Relaxed structures from a DFT study of H on As's site in Al2SbAs (P-4m2)

They can include metastable forms and reference structures, such as a clean host or a free molecule. Learned potentials proposed many of the starting structures, and made any amorphous part.

A periodic cell (Al24As11HSb12, charge +2), relaxed in r2SCAN+rVV10:
48
Lattice="-4.1789 -8.3578 -5.9181 4.1789 -8.3578 5.9181 -8.3578 4.1789 5.9181" pbc="T T T"
As -6.441 -6.262 -2.933
Al -6.253 -8.405 -1.651
Al -1.866 -8.37 -1.749
Al -6.332 -4.127 -1.652
Al -2.097 -12.487 -1.618
Al -2.116 -3.579 -1.247
Sb -4.057 -8.274 -0.209
Sb -8.364 -4.257 0.001
Sb -4.277 -4.195 -0.008
Al -0.626 -14.588 1.235
Al -4.171 -10.374 1.468
Al -8.289 -6.37 1.55
Al -0.095 -10.394 1.619
Al -4.151 -6.314 1.562
Al -0.046 -6.296 1.635
Al -4.212 -2.085 1.593
Al 0.002 -2.086 1.601
Al -8.338 -2.316 1.739
As -6.238 -10.425 2.898
As -2.166 -10.405 2.947
As 2.039 -10.307 2.91
As -10.396 -6.271 2.875
As -2.095 -2.123 2.915
As -6.222 -6.323 2.952
As -2.129 -6.319 2.994
H -9.651 -2.872 2.952
As -6.248 -2.14 3.025
Al -6.235 -12.488 4.277
Al -6.228 -8.402 4.319
Al 2.043 -8.246 4.317
Al -6.18 -4.248 4.338
Al -2.089 -4.197 4.292
Al -6.235 -0.01 4.314
Al -2.182 -8.393 4.407
Sb -8.339 -8.265 5.9
Sb -0.041 -8.349 5.928
Sb -4.126 -4.25 5.941
Sb -8.281 -4.167 5.908
Sb -0.007 -4.16 5.884
Sb -4.133 -0.083 5.887
Sb -8.318 -0.027 5.931
Sb -4.273 -8.505 6.094
Al -4.19 -6.317 7.533
Al -0.14 -6.241 7.486
Al -4.177 -2.14 7.5
As -2.149 -6.265 8.919
As -6.272 -2.025 8.851
Sb -4.158 -4.192 11.804

A periodic cell (Al24As11HSb12), relaxed in r2SCAN+rVV10:
48
Lattice="-4.1789 -8.3578 -5.9181 4.1789 -8.3578 5.9181 -8.3578 4.1789 5.9181" pbc="T T T"
Al -4.038 -6.584 -3.891
As -2.135 -10.513 -2.922
As -6.347 -6.287 -2.89
Al -2.48 -8.203 -1.944
Al -1.932 -4.17 -1.829
Al -6.361 -8.389 -1.565
Al -2.066 -12.625 -1.5
Al -6.328 -4.167 -1.549
Sb -0.253 -8.333 -0.244
Sb -4.084 -4.276 -0.17
Sb -4.258 -8.42 0.004
Sb -0.039 -0.039 0.044
Sb -8.398 -8.295 0.065
Sb 0.051 -12.759 0.19
Sb -8.416 -4.02 0.169
Al -0.096 -10.452 1.453
Al -4.217 -6.302 1.548
Al -0.038 -6.34 1.509
Al -4.103 -2.164 1.49
Al -4.224 -10.49 1.607
Al -0.004 -2.175 1.569
Al -8.4 -6.204 1.652
Al -8.238 -1.818 1.691
As -2.118 -10.468 2.939
As -2.113 -6.277 2.902
As 2.042 -6.3 2.935
As -2.086 -2.116 2.942
H -9.415 -1.169 2.879
As -6.295 -10.44 2.998
As -6.284 -6.262 2.973
As -6.149 -2.08 2.954
Al -2.079 -8.36 4.258
Al 2.085 -8.379 4.311
Al -6.34 -4.166 4.319
Al -2.117 -4.199 4.289
Al -6.228 0.02 4.313
Al -6.286 -12.509 4.393
Al -6.311 -8.354 4.369
Sb -0.013 -8.385 5.89
Sb -4.144 -8.243 5.866
Sb -0.041 -4.221 5.926
Sb -4.215 -4.099 5.889
Sb -8.354 -0.052 5.851
Al -0.024 -6.306 7.515
Al -4.155 -6.172 7.478
Al -4.204 -2.053 7.537
As -6.308 -6.23 8.733
As -2.096 -6.229 8.905

A periodic cell (Al24As11HSb12, charge -2), relaxed in r2SCAN+rVV10:
48
Lattice="-4.1789 -8.3578 -5.9181 4.1789 -8.3578 5.9181 -8.3578 4.1789 5.9181" pbc="T T T"
Sb -4.18 -8.194 -5.755
Al -3.947 -6.125 -3.825
As -6.345 -6.27 -2.944
Al -1.959 -8.086 -2.185
Al -2.264 -4.355 -2.012
Al -2.082 -12.544 -1.589
Al -6.279 -8.377 -1.616
Al -6.357 -4.192 -1.578
Sb -4.034 -8.334 -0.227
Sb -0.102 -8.341 -0.14
Sb -4.177 -4.201 -0.088
Sb -0.194 -4.187 -0.11
Sb -0.021 -12.598 0.082
Sb -8.399 -4.184 0.067
Al -4.18 -10.394 1.493
Al -0.042 -10.388 1.528
Al -8.38 -6.354 1.548
Al -4.213 -6.319 1.491
Al -0.043 -6.276 1.519
Al -0.019 -2.117 1.516
Al -4.204 -2.137 1.559
Al -8.647 -2.306 2.047
As -6.263 -10.459 2.948
As -2.134 -10.458 2.937
As -10.468 -6.308 2.904
As -6.271 -6.332 2.935
As -2.146 -6.331 2.934
As 2.048 -6.276 2.937
As -2.108 -2.121 2.923
As 2.027 -10.39 2.95
As -6.271 -2.153 2.955
H -9.422 -1.027 3.009
Al -6.268 -4.225 4.32
Al -2.122 -4.219 4.276
Al -6.348 -0.073 4.341
Al -6.314 -12.55 4.384
Al -6.288 -8.387 4.373
Al -2.205 -8.415 4.369
Al 2.095 -8.319 4.392
Sb -0.061 -8.363 5.923
Sb -4.18 -4.272 5.925
Sb -0.034 -4.199 5.898
Sb -4.199 -0.095 5.891
Sb -4.262 -8.579 6.069
Al -4.237 -6.367 7.517
Al -0.07 -6.274 7.536
Al -4.194 -2.159 7.515
As -2.158 -6.295 8.92

A periodic cell (Al24As11HSb12, charge -4), relaxed in r2SCAN+rVV10 with forces of up to 0.17 eV/Å left:
48
Lattice="-4.1789 -8.3578 -5.9181 4.1789 -8.3578 5.9181 -8.3578 4.1789 5.9181" pbc="T T T"
Al -3.845 -6.261 -3.878
As -2.106 -10.395 -2.963
As -6.298 -6.249 -2.964
Al -2.111 -7.757 -2.185
Al -2.119 -4.78 -2.185
Al -2.039 -12.518 -1.657
Al -6.244 -8.349 -1.617
Al -6.314 -4.172 -1.556
H -2.124 -6.271 -1.351
Sb -4.058 -8.355 -0.151
Sb -0.138 -8.376 -0.165
Sb -4.076 -4.169 -0.156
Sb -0.14 -4.179 -0.168
Sb -0.02 -16.607 0.072
Sb -0.004 -12.652 0.061
Sb -8.396 -4.063 0.078
Al 0.001 -6.28 1.431
Al -4.177 -10.395 1.517
Al 0.038 -10.424 1.502
Al -4.219 -6.261 1.453
Al -4.19 -2.14 1.522
Al 0.05 -2.13 1.495
Al -8.41 -6.245 1.566
Al -8.741 -2.087 2.036
As -2.087 -10.453 2.913
As -6.265 -10.446 2.939
As -6.273 -6.27 2.919
As -2.103 -6.283 2.865
As -6.27 -2.097 2.898
As -2.075 -2.087 2.89
As 2.068 -10.506 2.959
Al -2.083 -4.186 4.24
Al -2.149 -8.363 4.291
Al 2.124 -8.387 4.277
Al -6.281 -8.342 4.346
Al -6.305 -4.157 4.296
Al -6.306 -0.036 4.303
Al -6.294 -12.542 4.366
Sb -0.011 -8.352 5.875
Sb -4.168 -4.194 5.871
Sb 0.01 -4.18 5.87
Sb -4.178 0.007 5.882
Sb -4.199 -8.463 5.976
Al -4.239 -6.291 7.482
Al -0.017 -6.264 7.507
Al -4.183 -2.092 7.478
As -6.296 -2.101 8.813
As -2.127 -6.264 8.864

A periodic cell (Al24As11HSb12, charge -3, atomic moments summing to 0.4 μB), relaxed in r2SCAN+rVV10 with forces of up to 0.20 eV/Å left:
48
Lattice="-4.1789 -8.3578 -5.9181 4.1789 -8.3578 5.9181 -8.3578 4.1789 5.9181" pbc="T T T"
Al -3.968 -6.271 -3.908
As -2.106 -10.357 -2.985
As -6.352 -6.241 -2.953
Al -2.124 -7.724 -2.11
Al -2.102 -4.819 -2.113
Al -2.052 -12.504 -1.65
Al -6.272 -8.357 -1.629
Al -6.332 -4.153 -1.561
H -2.126 -6.272 -1.254
Sb -4.089 -8.351 -0.167
Sb -4.091 -4.191 -0.175
Sb -0.025 -16.609 0.058
Sb -0.006 -12.644 0.055
Sb -8.399 -4.061 0.097
Al 0.009 -6.285 1.444
Al -4.182 -10.403 1.498
Al 0.008 -10.424 1.493
Al -4.223 -6.269 1.456
Al -4.16 -2.14 1.492
Al 0.036 -2.124 1.481
Al -8.391 -6.249 1.571
Al -8.62 -2.071 2.019
As 2.06 -10.543 2.927
As -6.256 -10.44 2.934
As -2.105 -10.447 2.9
As -6.263 -6.278 2.928
As -2.108 -6.287 2.86
As -6.211 -2.102 2.906
As -2.074 -2.094 2.877
Al -2.088 -4.19 4.23
Al -6.273 -8.354 4.349
Al -2.146 -8.365 4.284
Al 2.11 -8.402 4.276
Al -6.272 -4.168 4.296
Al -6.278 -0.028 4.299
Al -6.285 -12.523 4.363
Sb -8.474 -4.184 5.735
Sb -8.473 -0.018 5.745
Sb -0.017 -8.352 5.864
Sb -4.157 -4.191 5.878
Sb -0.001 -4.183 5.857
Sb -4.178 0.004 5.895
Sb -4.19 -8.451 5.982
Al -4.225 -6.282 7.484
Al -0.04 -6.262 7.488
Al -4.179 -2.093 7.485
As -6.29 -2.102 8.819
As -2.122 -6.252 8.873

A periodic cell (Al24As11HSb12, charge -1, atomic moments summing to 0.4 μB), relaxed in r2SCAN+rVV10:
48
Lattice="-4.1789 -8.3578 -5.9181 4.1789 -8.3578 5.9181 -8.3578 4.1789 5.9181" pbc="T T T"
Sb -4.194 -8.256 -5.771
Al -3.867 -6.329 -3.688
As -2.157 -10.551 -2.988
As -6.293 -6.253 -2.875
Al -2.25 -4.429 -2.051
Al -2.416 -8.254 -1.954
Al -6.341 -8.364 -1.566
Al -2.066 -12.62 -1.54
Al -6.334 -4.152 -1.519
Sb -0.229 -8.32 -0.24
Sb -0.192 -4.226 -0.218
Sb -4.14 -4.202 -0.078
Sb -4.232 -8.393 0
Sb -8.42 -4.074 0.139
Sb 0.024 -12.696 0.163
Al -0.059 -10.406 1.466
Al -0.047 -6.275 1.46
Al -0.031 -2.174 1.481
Al -4.095 -2.122 1.545
Al -4.205 -10.462 1.613
Al -4.217 -6.274 1.555
Al -8.392 -6.244 1.637
Al -8.191 -1.916 1.673
H -9.333 -1.431 2.78
As -2.099 -6.261 2.904
As 2.031 -6.306 2.916
As -6.292 -10.44 2.996
As -2.099 -10.448 2.952
As -6.281 -6.277 2.978
As -6.119 -2.08 2.973
As -2.056 -2.097 2.95
Al 2.116 -8.371 4.344
Al -2.07 -8.338 4.274
Al -6.321 -4.172 4.319
Al -2.106 -4.186 4.298
Al -6.306 0.014 4.327
Al -6.321 -12.505 4.412
Al -6.308 -8.358 4.383
Sb 0.001 -8.356 5.915
Sb -4.135 -8.285 5.882
Sb -0.023 -4.199 5.932
Sb -4.206 -4.145 5.908
Sb -4.244 0.032 5.955
Al 0.009 -6.274 7.543
Al -4.178 -6.22 7.51
Al -4.202 -2.07 7.53
As -6.317 -6.262 8.792
As -2.093 -6.226 8.916

A periodic cell (Al24As11HSb12, charge +1, atomic moments summing to 0.3 μB), relaxed in r2SCAN+rVV10:
48
Lattice="-4.1789 -8.3578 -5.9181 4.1789 -8.3578 5.9181 -8.3578 4.1789 5.9181" pbc="T T T"
Sb -4.191 -8.285 -5.81
As -6.436 -6.228 -2.884
Al -2.049 -4.337 -1.895
Al -2.112 -12.683 -1.588
Al -6.352 -8.384 -1.65
Al -6.366 -4.132 -1.522
Al -2.158 -8.944 -1.341
Sb -4.122 -4.257 -0.155
Sb -0.009 -12.537 0.012
Sb -4.287 -8.387 -0.009
Sb -8.371 -8.33 0.024
Sb -8.437 -4.05 0.17
Al -4.126 -2.151 1.492
Al -0.063 -2.131 1.524
Al -4.227 -10.488 1.608
Al -0.037 -10.437 1.582
Al -4.166 -6.264 1.554
Al -8.324 -6.245 1.605
Al -0.036 -6.249 1.557
Al -0.159 -14.528 1.744
Al -8.261 -1.891 1.711
As -10.477 -6.462 2.869
As 2.062 -6.362 2.923
As -2.102 -6.276 2.93
As -2.099 -2.122 2.926
H -9.512 -1.404 2.88
As -6.293 -10.451 2.99
As -2.128 -10.447 2.952
As -6.239 -6.284 2.952
As -6.159 -2.088 2.96
Al -6.262 -8.364 4.338
Al -2.087 -8.359 4.291
Al -6.234 -4.191 4.282
Al -2.103 -4.192 4.297
Al -6.252 0.009 4.325
Al -6.295 -12.503 4.396
Al 2.091 -8.403 4.36
Sb -8.424 -0.032 5.804
Sb -0.022 -8.365 5.913
Sb -4.155 -8.287 5.909
Sb -8.352 -4.161 5.853
Sb -0.029 -4.205 5.911
Sb -4.175 -4.139 5.908
Al -0.097 -6.275 7.517
Al -4.177 -6.206 7.503
Al -4.188 -2.072 7.518
As -6.278 -6.295 8.827
As -2.136 -6.23 8.933

A periodic cell (Al24As11HSb12, charge +1, atomic moments summing to 0.3 μB), relaxed in r2SCAN+rVV10 with forces of up to 0.11 eV/Å left:
48
Lattice="-4.1789 -8.3578 -5.9181 4.1789 -8.3578 5.9181 -8.3578 4.1789 5.9181" pbc="T T T"
Al -4.274 -6.459 -4.197
H -3.029 -7.049 -2.996
As -6.349 -6.289 -2.897
Al -2.238 -8.313 -1.787
Al -6.297 -8.403 -1.585
Al -6.303 -4.158 -1.589
Al -2.052 -12.558 -1.526
Al -2.027 -3.817 -1.497
Sb -4.167 -4.238 -0.057
Sb -8.333 -8.362 0.046
Sb -4.188 -8.362 -0.029
Sb 0.059 -12.644 0.13
Sb -8.355 -4.132 0.098
Al -0.081 -10.423 1.524
Al -4.178 -10.451 1.584
Al -8.305 -6.271 1.615
Al -4.16 -6.304 1.598
Al -0.017 -6.317 1.575
Al -4.089 -2.117 1.55
Al 0.03 -2.146 1.576
Al -8.201 -2.043 1.712
As -10.418 -6.299 2.941
As -2.038 -2.122 2.946
As -6.245 -10.435 2.983
As -2.109 -10.44 2.961
As -6.228 -6.29 2.995
As -2.084 -6.288 2.964
As -6.111 -2.108 2.997
Al -2.094 -8.369 4.339
Al 2.08 -8.299 4.318
Al -6.231 -4.196 4.34
Al -2.073 -4.193 4.312
Al -6.184 0.003 4.314
Al -6.231 -12.512 4.356
Al -6.245 -8.376 4.375
Sb -8.448 -4.147 5.765
Sb 0.007 -8.37 5.915
Sb -4.147 -4.161 5.934
Sb 0.004 -4.191 5.93
Sb -8.295 -0.053 5.881
Sb -8.362 4.122 5.903
Sb -4.161 -8.355 5.983
Al -0.028 -6.283 7.508
Al -4.131 -6.234 7.516
Al -4.159 -2.089 7.542
As -6.297 -6.141 8.763
As -2.072 -6.247 8.916
As -6.272 -2.06 8.862

A periodic cell (Al24As11HSb12, charge +1, atomic moments summing to 0.3 μB), relaxed in r2SCAN+rVV10:
48
Lattice="-4.1789 -8.3578 -5.9181 4.1789 -8.3578 5.9181 -8.3578 4.1789 5.9181" pbc="T T T"
As -6.388 -6.282 -2.908
Al -2.072 -12.629 -1.56
Al -2.207 -8.591 -1.591
Al -6.327 -8.407 -1.622
Al -6.35 -4.167 -1.585
Al -2.074 -3.903 -1.518
Sb -4.203 -4.254 -0.063
Sb -4.254 -8.386 -0.01
Sb 0.002 -0.038 0.023
Sb 0.035 -12.628 0.067
Sb -8.389 -4.115 0.104
Al -0.07 -10.46 1.533
Al -4.117 -2.129 1.539
Al -4.204 -10.488 1.588
Al -8.312 -6.277 1.584
Al -4.166 -6.31 1.594
Al -0.026 -6.32 1.567
Al 0.003 -2.158 1.562
Al -0.132 -14.727 1.7
Al -8.27 -2.004 1.703
H -9.46 -1.78 2.803
As -2.115 -10.461 2.941
As -10.43 -6.395 2.905
As -2.087 -6.3 2.947
As -2.063 -2.137 2.93
As -6.272 -10.46 2.975
As -6.244 -6.304 2.969
As -6.15 -2.116 2.953
Al -6.249 -8.387 4.348
Al -2.089 -8.385 4.308
Al 2.092 -8.347 4.323
Al -6.24 -4.202 4.298
Al -2.086 -4.207 4.3
Al -6.214 -0.017 4.283
Al -6.256 -12.531 4.354
Sb -8.402 -4.181 5.808
Sb -4.149 -8.359 5.927
Sb 0.002 -8.385 5.898
Sb -4.167 -4.175 5.905
Sb -0.006 -4.211 5.908
Sb -8.32 -0.066 5.859
Sb -4.184 -0.015 5.936
Al -4.143 -6.256 7.482
Al -0.056 -6.296 7.491
Al -4.172 -2.106 7.514
As -6.288 -6.213 8.768
As -6.279 -2.125 8.84
As -2.101 -6.26 8.9

A periodic cell (Al24As11HSb12), relaxed in r2SCAN+rVV10:
48
Lattice="-4.1789 -8.3578 -5.9181 4.1789 -8.3578 5.9181 -8.3578 4.1789 5.9181" pbc="T T T"
Sb -4.132 -8.285 -5.829
H -3.223 -5.868 -3.12
As -6.441 -6.219 -2.899
Al -1.821 -4.632 -2.123
Al -6.277 -8.386 -1.682
Al -2.056 -12.663 -1.62
Al -6.282 -4.131 -1.488
Al -2.022 -8.911 -1.348
Sb -3.939 -4.283 -0.257
Sb -4.189 -8.379 -0.053
Sb -8.274 -8.326 0.02
Sb -8.358 -3.962 0.231
Al -4.079 -2.196 1.431
Al -4.104 -6.239 1.507
Al 0.012 -2.132 1.513
Al -4.156 -10.485 1.577
Al 0.046 -10.464 1.597
Al -8.251 -6.216 1.578
Al 0.048 -6.232 1.553
Al -0.207 -14.508 1.672
Al -8.446 -1.827 1.995
As -2.07 -10.458 2.941
As -10.402 -6.437 2.858
As -6.162 -6.279 2.939
As -2.046 -6.29 2.912
As -6.118 -2.09 2.909
As -2.05 -2.125 2.891
As -6.211 -10.448 2.986
Al 2.157 -8.454 4.337
Al -6.173 -8.355 4.344
Al -2.058 -8.372 4.294
Al -6.151 -4.167 4.256
Al -2.05 -4.195 4.268
Al -6.166 -0.019 4.324
Al -6.191 -12.505 4.414
Sb -8.344 -0.025 5.805
Sb 0.032 -8.375 5.889
Sb -8.328 -8.344 5.881
Sb -8.232 -4.175 5.885
Sb 0.025 -4.214 5.884
Sb -4.108 -4.139 5.901
Sb -4.098 -8.345 5.96
Al -0.085 -6.286 7.505
Al -4.145 -6.217 7.492
Al -4.112 -2.071 7.517
As -6.219 -2.198 8.847
As -6.211 -6.381 8.851
As -2.099 -6.236 8.937

A periodic cell (Al24As11HSb12), relaxed in r2SCAN+rVV10 with forces of up to 0.17 eV/Å left:
48
Lattice="-4.1789 -8.3578 -5.9181 4.1789 -8.3578 5.9181 -8.3578 4.1789 5.9181" pbc="T T T"
H -3.236 -6.491 -3.159
As -6.45 -6.259 -2.941
Al -1.788 -7.954 -2.043
Al -2.068 -12.433 -1.586
Al -6.214 -8.356 -1.609
Al -6.345 -4.151 -1.633
Al -2.083 -3.651 -1.294
Sb -3.948 -8.248 -0.25
Sb -0.011 -16.684 -0.006
Sb -4.181 -12.501 -0.019
Sb -8.278 -8.426 0.016
Sb -4.252 -4.193 -0.008
Sb -0.004 -12.544 0.054
Sb -8.338 -4.193 0.068
Al -4.149 -10.331 1.464
Al -0.079 -10.412 1.584
Al -8.304 -6.332 1.587
Al -4.16 -6.33 1.561
Al -0.022 -6.332 1.63
Al -4.17 -2.076 1.596
Al 0.05 -2.064 1.592
Al -0.214 -14.642 1.651
Al -8.5 -2.377 2.032
As 2.043 -10.297 2.921
As -10.391 -6.16 2.937
As -2.061 -2.096 2.929
As -6.207 -10.408 2.95
As -2.148 -10.411 2.956
As -6.213 -6.31 2.994
As -2.123 -6.32 3.005
As -6.199 -2.14 3.018
Al 2.061 -8.233 4.346
Al -2.077 -4.181 4.295
Al -6.189 -0.032 4.328
Al -6.229 -12.495 4.351
Al -6.231 -8.379 4.408
Al -2.21 -8.407 4.44
Al -6.184 -4.218 4.386
Sb -0.042 -8.333 5.93
Sb -8.351 -4.179 5.881
Sb -8.29 -0.033 5.946
Sb -4.106 -4.24 5.971
Sb -4.265 -8.576 6.187
Al -0.115 -6.23 7.505
Al -4.148 -2.129 7.549
Al -4.176 -6.331 7.551
As -2.127 -6.262 8.945
As -6.264 -2 8.877

A periodic cell (Al24As11HSb12, charge -1, atomic moments summing to 0.4 μB), relaxed in r2SCAN+rVV10 with forces of up to 0.23 eV/Å left:
48
Lattice="-4.1789 -8.3578 -5.9181 4.1789 -8.3578 5.9181 -8.3578 4.1789 5.9181" pbc="T T T"
Al -3.863 -6.268 -3.703
As -2.18 -10.506 -3.049
As -6.302 -6.254 -2.934
Al -2.439 -8.205 -1.997
Al -2.413 -4.334 -2.013
Al -2.103 -12.568 -1.584
Al -6.367 -8.351 -1.604
Al -6.357 -4.163 -1.594
Sb -0.261 -8.297 -0.281
Sb -0.256 -4.217 -0.281
Sb -4.232 -4.167 -0.053
Sb -4.262 -8.371 -0.034
Sb -8.424 -4.141 0.022
Sb -0.034 -16.572 0.117
Sb -0.021 -12.663 0.128
Al -0.101 -10.368 1.432
Al -0.097 -6.256 1.426
Al -0.061 -2.15 1.426
Al -4.25 -6.267 1.541
Al -4.108 -2.084 1.538
Al -4.238 -10.441 1.583
Al -8.409 -6.262 1.578
Al -8.182 -2.054 1.606
H -9.324 -1.996 2.714
As -2.133 -10.428 2.924
As 1.984 -10.378 2.855
As -2.137 -6.261 2.893
As 1.99 -6.259 2.876
As -6.128 -2.082 2.938
As -2.066 -2.09 2.922
As -6.329 -10.43 2.961
As -6.316 -6.279 2.952
Al -2.127 -8.337 4.281
Al 2.079 -8.307 4.32
Al -6.347 -4.166 4.286
Al -2.143 -4.178 4.273
Al -6.354 0.008 4.281
Al -6.359 -12.507 4.361
Al -6.346 -8.356 4.36
Sb -4.2 -8.336 5.905
Sb -0.031 -8.331 5.894
Sb -4.243 -4.165 5.887
Sb -0.054 -4.173 5.896
Sb -4.282 0.009 5.906
Al -4.228 -6.239 7.494
Al -0.021 -6.247 7.511
Al -4.239 -2.078 7.495
As -2.133 -6.228 8.877

A periodic cell (Al24As11HSb12, charge -1, atomic moments summing to 0.3 μB), relaxed in r2SCAN+rVV10:
48
Lattice="-4.1789 -8.3578 -5.9181 4.1789 -8.3578 5.9181 -8.3578 4.1789 5.9181" pbc="T T T"
Sb -4.213 -8.34 -5.858
Al -3.983 -6.476 -3.887
As -2.119 -10.486 -2.955
As -6.334 -6.305 -2.927
Al -2.296 -8.095 -2.11
Al -2.062 -4.17 -1.841
Al -6.323 -8.396 -1.585
Al -6.333 -4.198 -1.582
Al -2.066 -12.578 -1.525
Sb -0.21 -8.329 -0.231
Sb -4.15 -8.395 -0.106
Sb -4.139 -4.24 -0.117
Sb -0.07 -4.209 -0.07
Sb -8.393 -4.125 0.101
Sb 0.032 -12.709 0.172
Al -0.083 -10.418 1.475
Al -4.22 -6.325 1.522
Al -0.051 -6.324 1.513
Al -4.163 -2.156 1.53
Al -4.212 -10.453 1.555
Al -8.392 -6.288 1.602
Al -0.004 -2.154 1.555
Al -8.468 -2.07 1.86
As -2.129 -10.471 2.935
As 2.026 -10.358 2.869
As -2.136 -6.318 2.923
As 2.039 -6.267 2.931
As -2.099 -2.126 2.931
As -6.285 -10.459 2.975
As -6.281 -6.307 2.959
As -6.223 -2.118 2.952
H -9.593 -1.12 2.985
Al -2.143 -8.399 4.32
Al 2.077 -8.329 4.328
Al -6.314 -4.2 4.315
Al -2.119 -4.216 4.278
Al -6.281 -0.031 4.321
Al -6.291 -12.547 4.378
Al -6.302 -8.381 4.377
Sb -0.032 -8.387 5.902
Sb -4.203 -4.194 5.9
Sb -0.041 -4.22 5.916
Sb -4.211 -0.027 5.939
Sb -4.203 -8.426 5.98
Al -4.199 -6.272 7.492
Al -0.042 -6.307 7.519
Al -4.203 -2.116 7.524
As -2.123 -6.273 8.902

A periodic cell (Al24As11HSb12, charge -2), relaxed in r2SCAN+rVV10 with forces of up to 0.15 eV/Å left:
48
Lattice="-4.1789 -8.3578 -5.9181 4.1789 -8.3578 5.9181 -8.3578 4.1789 5.9181" pbc="T T T"
Sb -4.152 -8.152 -5.715
Al -3.973 -6.009 -3.876
As -6.322 -6.195 -2.87
H -2.569 -7.402 -2.737
Al -2.09 -4.654 -2.366
Al -2.176 -8.555 -1.679
Al -2.075 -12.629 -1.599
Al -6.269 -8.34 -1.602
Al -6.314 -4.123 -1.439
Sb -3.996 -4.231 -0.186
Sb -0.149 -4.168 -0.206
Sb -4.172 -12.549 0.018
Sb -0.024 -12.54 0.027
Sb -4.19 -8.398 0.027
Sb -8.334 -8.306 0.034
Sb -8.396 -3.95 0.25
Al -4.16 -6.226 1.531
Al 0.002 -6.191 1.491
Al -4.098 -2.171 1.512
Al 0.009 -2.112 1.482
Al -4.178 -10.46 1.64
Al 0.014 -10.392 1.553
Al -8.331 -6.206 1.62
Al -8.502 -1.815 2.024
As -10.464 -6.44 2.898
As -2.067 -6.246 2.922
As -6.148 -2.062 2.941
As -2.041 -2.079 2.93
As -6.249 -10.428 3.036
As -2.074 -10.435 2.988
As -6.218 -6.245 2.973
Al -2.071 -8.328 4.318
Al -2.066 -4.159 4.298
Al -6.236 -4.128 4.311
Al 2.164 -8.398 4.385
Al -6.243 -8.311 4.397
Al -6.249 0.008 4.353
Al -6.262 -12.486 4.476
Sb -8.405 -4.135 5.824
Sb 0.022 -8.352 5.938
Sb -4.143 -4.116 5.922
Sb -4.118 -8.321 5.967
Al -4.161 -6.2 7.521
Al -0.015 -6.26 7.571
Al -4.148 -2.046 7.551
As -6.253 -6.311 8.857
As -6.277 -2.159 8.853
As -2.094 -6.2 8.96

A periodic cell (Al24As11HSb12, charge -2), relaxed in r2SCAN+rVV10 with forces of up to 0.24 eV/Å left:
48
Lattice="-4.1789 -8.3578 -5.9181 4.1789 -8.3578 5.9181 -8.3578 4.1789 5.9181" pbc="T T T"
Sb -4.155 -8.153 -5.714
Al -4.051 -5.978 -3.919
As -6.377 -6.164 -2.887
H -1.987 -7.436 -2.734
Al -2.095 -4.686 -2.391
Al -2.087 -8.596 -1.66
Al -2.085 -12.648 -1.61
Al -6.285 -8.32 -1.639
Al -6.344 -4.1 -1.446
Sb -4.011 -4.206 -0.21
Sb -0.165 -4.182 -0.209
Sb -0.027 -12.525 0.003
Sb -4.174 -8.358 -0.045
Sb -8.34 -8.298 0.012
Sb -8.423 -3.942 0.244
Al -4.166 -6.204 1.5
Al 0.007 -6.195 1.49
Al -4.133 -2.155 1.496
Al -0.002 -2.12 1.477
Al -4.182 -10.424 1.592
Al 0.018 -10.408 1.576
Al -8.345 -6.202 1.603
Al -8.543 -1.804 2.009
As -10.47 -6.461 2.893
As -6.225 -6.238 2.946
As -2.077 -6.23 2.898
As -6.185 -2.058 2.931
As -2.067 -2.067 2.907
As -6.252 -10.411 3.004
As -2.093 -10.423 2.966
Al -2.086 -8.31 4.291
Al -6.24 -4.129 4.298
Al -2.078 -4.145 4.276
Al -6.27 0.012 4.343
Al 2.154 -8.414 4.387
Al -6.239 -8.302 4.372
Al -6.275 -12.468 4.454
Sb -4.123 -8.31 5.945
Sb -0.002 -8.332 5.922
Sb -8.362 -4.163 5.869
Sb -0.006 -4.176 5.913
Sb -4.149 -4.112 5.907
Al -4.186 -6.196 7.507
Al -4.158 -2.039 7.53
Al -0.061 -6.239 7.552
As -6.276 -2.175 8.849
As -6.258 -6.335 8.868
As -2.124 -6.192 8.95

A periodic cell (Al24As11HSb12, charge -2, atomic moments summing to 0.7 μB), relaxed in r2SCAN+rVV10 with forces of up to 0.12 eV/Å left:
48
Lattice="-4.1789 -8.3578 -5.9181 4.1789 -8.3578 5.9181 -8.3578 4.1789 5.9181" pbc="T T T"
Sb -4.138 -8.233 -5.785
Al -3.705 -6.192 -3.949
As -6.129 -6.231 -2.918
H -2.8 -7.412 -2.754
Al -2.024 -4.504 -2.156
Al -2.032 -12.612 -1.555
Al -2.256 -8.53 -1.636
Al -6.261 -8.331 -1.587
Al -6.256 -4.169 -1.481
Sb -0.086 -8.305 -0.1
Sb -3.994 -4.198 -0.121
Sb -0.116 -4.166 -0.136
Sb -4.145 -12.55 0.039
Sb -8.361 -8.295 0.008
Sb 0.05 -12.577 0.078
Sb -4.224 -8.399 0.095
Sb -8.374 -3.989 0.153
Al 0.016 -10.395 1.548
Al -0.004 -6.209 1.529
Al -0.015 -2.114 1.525
Al -8.357 -6.191 1.594
Al -4.154 -6.211 1.569
Al -4.169 -2.148 1.566
Al -4.168 -10.473 1.675
Al -8.72 -1.842 1.886
As -10.461 -6.405 2.934
As -6.316 -2.038 2.899
As -6.266 -10.43 3.023
As -2.05 -10.447 3
As -6.251 -6.221 2.953
As -2.064 -6.249 2.963
As -2.072 -2.077 2.959
Al -2.048 -8.343 4.344
Al -2.057 -4.156 4.328
Al -6.289 -4.1 4.282
Al -6.28 0.013 4.323
Al -6.255 -12.524 4.417
Al 2.176 -8.379 4.353
Al -6.246 -8.293 4.359
Sb 0.057 -8.36 5.94
Sb -4.135 -8.306 5.939
Sb -4.177 -4.1 5.895
Al -4.144 -6.187 7.493
Al -4.156 -2.034 7.529
Al 0.098 -6.278 7.574
As -6.237 -6.253 8.842
As -2.044 -6.222 8.901
As -6.266 -2.124 8.866
